Calculated properties

1. SnPb2SeTe2 (P-3m1): HSEsol computed Eg (direct) 0.725 eV
2. cadmium oxide (CdO), isolated sheet: DFT-PBE ionization energy 3.78 eV
3. NaFeSn2O6 (C2/c): LAK (remark: not the ground state) net magnetization 0.50 μB/atom
4. VCu2N2Br (P-6m2): DFT (LDA) length of lattice vector a 2.935 Å, c 9.209 Å, ρ 6.913 g/cm^3, average distance from each atom to its closest neighbor 2.069 Å
5. Bi2OSe2, sheet: PBE+D3(BJ) ionization energy 5.30 eV
6. ZrCrCN (R3m): PET-OMat-S (machine-learned potential) (remark: not the ground state; without LO-TO splitting) highest Γ-point phonon frequency 634 1/cm
7. Cu2Ir (I4/mmm): PET-OMat-S (machine-learned potential) Hill shear modulus 67.71 GPa, Young's modulus (Voigt–Reuss–Hill average) 182.2 GPa, elastic tensor component C11 287.9 GPa, elastic tensor component C12 151.2 GPa, elastic tensor component C13 174.9 GPa, elastic tensor component C33 210.0 GPa
8. TlNaCl3 (Fm-3m): MACE-MPA-0 (machine-learned potential) (remark: without LO-TO splitting) highest Γ-point phonon frequency 235 1/cm
9. Sn2CdSeTe2 (P3m1): DFT-PBE K0 45 GPa
10. Mo3S5Te, isolated sheet: GFN1-xTB (tight binding) hole effective mass mh* harmonically averaged over directions 1.532 m0
11. Sn5C3 (P-43m): DFT-PBEsol (remark: without LO-TO splitting) highest Γ-point phonon frequency 478 1/cm
12. barium sulfide (BaS) (P6_3/mmc), atoms initially in the NiAs-type arrangement: GW (G0W0 from PBE) computed band gap 3.70 eV [observed: BaS (NaCl type, Fm-3m): band gap 3.81 eV (single crystal, 2 K, indirect, X conduction band to Γ valence band)]